DFT results

## SbAs3 (space group R3m)
LDA results
remark: doubtful: the cell and its end members may not have kept one structure
energy of mixing from Sb and As in the R-3m structure: 12.51 meV/atom